Simulation summary

formula, space group, method, remark, formation energy [eV/atom]
In2Ga3Al3N8, Pm, DFT (r2SCAN), doubtful: it includes the strain energy of another functional's geometry, -0.78